Ta3NbW2Mo2 (I4mm) by DFT (r2SCAN) => electronic DOS in a window of about ±0.4 eV centered on the Fermi energy 0.733 states/eV per atom, Γ-point frequency of the computational cell's topmost phonon branch 247.6 1/cm, ΔH_mix relative to Ta2WMo (P4/mmm) and Nb2WMo (P4/mmm) -0.452 meV per atom
Sr2Pd3Ge (#166) by DFT (r2SCAN) => elastic modulus C33 143.1 GPa, elastic modulus C44 11.95 GPa, νH 0.366, aggregate compressional wave velocity VP 3.895 km/s, transverse acoustic velocity vT in polycrystalline form 1.791 km/s, ΘD (elastic) 220.1 K
FeZn (#221) by SCAN => atomic volume 12.6 A^3/atom
La2Zn2Sn (#71) by PET-OMat-S (machine-learned potential) => heat of formation -0.50 eV atom⁻¹
PNO2F6 (#65), pressure: 1.5 GPa by SevenNet-0+D3(BJ) (machine-learned potential) (remark: without LO-TO splitting) => highest-frequency Γ mode without LO–TO splitting 2459 1/cm
CaLaZr2O6 (#155) by MS-PBEl => calculated band-gap energy 0.00 eV
Co3RhSi8 (#221) by DFT (r2SCAN) => heat of formation -0.43 eV atom⁻¹
Hf2TiCoV4Ge4 (#38), pressure: 5 GPa by hybrid DFT (HSE06) => atomic volume 14.9 A^3/atom
ordered Si0.5Sn0.25Ge0.25 (#9), -2% uniaxial deformation along [001] by LAK => atomic volume 24.6 A^3/atom
Rh3PtGa2 (#164), same cell size and shape as Rh3NiGa2 by optB88-vdW+SOC => calculated band-gap energy 0.00 eV
CaHgNi4 (F-43m) by hybrid DFT (HSE06) (remark: doubtful: the cells may be in different spin or electronic states, so their differences needn't come from the stated change) => electronic DOS in a window of about ±0.2 eV centered on the Fermi energy 0.443 states/eV per atom
Mn2CoSi (#216), same cell size and shape as Mn2RuSi by DFT (LDA) (remark: doubtful: a control may not isolate what it is meant to, or may not be quite as described) => magnetic moment per atom 0.75 Bohr magnetons per atom
Pt2CdZn (P4/mmm) by hybrid DFT (HSE06) (remark: doubtful: it includes the strain energy of another functional's geometry) => heat of formation -0.61 eV atom⁻¹
Zr2ZnSi (#123) by DFT (r2SCAN) => electronic DOS in a window of about ±0.2 eV centered on the Fermi energy 0.745 states/eV per atom, mean magnitude of the group velocity on the Fermi surface 4.194 10⁵ m/s, orientationally averaged unscreened plasma frequency 5.118 eV, ħω_p,ab 5.734 eV, ωp ∥ c 3.579 eV, mean ρ0 × λ over crystal directions 9.646 10⁻¹⁶ Ω m²
Zn2TiPbO6 (#146) by PBE0+SOC => atomic volume 11.1 A^3/atom
Ge2O3 (#148) by DFT (LDA) => min. optical phonon freq. at Γ (imag. as negative) 146.1 1/cm
fcc Ca by DFT-PBEsol => bulk modulus K 18 GPa; vs measured: bulk modulus = 17.6 GPa
Ti6AgAl (#187) by HISS (remark: doubtful: the average over energy may be far from the value at the Fermi level itself, and can even change the other way) => electronic DOS in a window of about ±0.2 eV centered on the Fermi energy 0.984 states/eV per atom
ordered W0.5Mo0.5Si0.5Ge1.5 (#8), -0.5% uniaxial deformation along [100] by DFT (r2SCAN) => atomic volume 14.6 A^3/atom
SnGeSi6 (P-42m), -2.4% biaxial strain in the (001) plane by DFT-PBEsol (remark: without LO-TO splitting) => highest-frequency Γ mode without LO–TO splitting 481 1/cm
TiMoN2 (#141) by hybrid DFT (HSE06) (remark: doubtful: it includes the strain energy of another functional's geometry) => heat of formation -0.92 eV atom⁻¹
Pt2Si (I4/mmm), +1% uniaxial strain along [001] by DFT-PBEsol => electronic DOS in a window of about ±0.2 eV centered on the Fermi energy 0.244 states/eV per atom, mean magnitude of the group velocity on the Fermi surface 10.79 10⁵ m/s, orientationally averaged unscreened plasma frequency 7.303 eV, ħω_p,ab 6.107 eV, ωp ∥ c 9.243 eV, mean ρ0 × λ over crystal directions 10.79 10⁻¹⁶ Ω m²
α-N (#205), pressure: 2 GPa by HSE06+D3 (remark: doubtful: two programs disagree under rVV10) => minimum first-shell coordination distance d_min of N 1.101 Å, maximum first-shell bond length around nitrogen 1.101 Å, volume change -20.33 %
RhPtZnCd (#47), same cell size and shape as RhPtZnIn by hybrid DFT (HSE06) => electronic DOS in a window of about ±0.2 eV centered on the Fermi energy 0.330 states/eV per atom
ZnTe (F-43m), +1.5% shear strain between [110] and [001] by GW (G0W0 from PBEsol) => calculated Eg^dir 2.091 eV; vs measured: unstrained ZnTe (zincblende, F-43m): band gap = 2.28 eV (300 K)
Ge2BiSbTe5 (Cm) by PET-OMat-S (machine-learned potential) (remark: without LO-TO splitting) => highest-frequency Γ mode without LO–TO splitting 166 1/cm
Rb3OI (#221) by hybrid DFT (HSE06) => heat of formation -1.25 eV atom⁻¹
TaPd (#129), under biaxial strain of -3% in the (001) plane by DFT-PBEsol => atomic volume 15.8 A^3/atom
VSnO2 (#166) by r2SCAN+rVV10 => calculated band-gap energy 0.00 eV
Zr3Ir2PdAl3 (P-62m) by hybrid DFT (HSE06) => calculated band-gap energy 0.00 eV
CdHg2S2Se (#5) by PET-OMat-S+D3(BJ) (machine-learned potential) => bulk modulus K 31 GPa
Ag2CdSe4 (I41/a), at 6 GPa by hybrid DFT (HSE06) => calculated band-gap energy 0.84 eV